Calculated properties

an isolated pair of neutral Si and Mo atoms, lowest electronic state found, the interaction energy over the bare nuclei's repulsion / scalar-relativistic r2SCAN (remark: not checked against measurements) / screening function of the repulsive pair potential at 0.2 Å: 0.254 / screening function of the repulsive pair potential at 0.25 Å: 0.194 / screening function of the repulsive pair potential at 0.3 Å: 0.152 / screening function of the repulsive pair potential at 0.35 Å: 0.123 / screening function of the repulsive pair potential at 0.4 Å: 0.101 / screening function of the repulsive pair potential at 0.45 Å: 0.0825
amorphous InGaZnO4, Zn atom (with a share of the trapped electrons; neighbours O at 1.92, 2.08 and 2.19 Å; nearest metal Ga at 2.41 Å; 2.47 Å from the defect) at interstitial H (charge -1; as a hydroxyl; nearest metals Zn at 2.5 Å, Zn at 2.6 Å, In at 2.6 Å, In at 2.8 Å and Ga at 2.9 Å) / r2SCAN ΔSCF (remark: not checked against measurements; a learned potential made the glass; metals trap two of the electrons, and in HSE06 such forms are almost never as stable as charge +1; includes a lasting rearrangement of the glass; without the cell's charged background, about 0.2 eV higher per unit of positive charge) / Zn 2p binding energy relative to the average for zinc in the defect-free film: 0.00 eV
the aqueous cleavage of the Si-O bond of Si(OH)3-OGe(OH)3 (a cluster model of SiGe's oxide) by acid hydrolysis with H3O⁺, 3 further explicit waters, etchant at 1 mol/L, associative path / PBE0-D3(BJ)/SMD//B3LYP-D4 (remark: this method missed its lab check; probably too high, as the hydronium must stay beside the bond) / Gibbs free energy of the reactant complex relative to the separated reactants at 25 °C: 15.5 kJ/mol / ΔG_TS1 referenced to the separate reactants (Si–O bond making and H transfer, T = 25 °C): 79.5 kJ/mol / Gibbs free energy of the first intermediate (adduct) relative to the separated reactants at 25 °C: 79.8 kJ/mol / G_rel of intermediate 2 (adduct, 25 °C, reference: reactants at infinite separation): 85.5 kJ/mol / relative free energy of the product complex (PC) at 25 °C, with the sum of the isolated reactants set to zero: 31.7 kJ/mol
copper (110) surface, bare before adsorption, with 16.7 × 10¹⁴ N atoms/cm² adsorbed, reaction N(g) → N(surface), 0.72 nm² slab cell / rev-vdW-DF2//r2SCAN+rVV10 (remark: r2SCAN+rVV10 missed its lab check; a rebuilt layer, which a real surface needn't reach; the slab may be too thin) / cumulative average reaction energy up to this coverage, starting from zero: -4.26 eV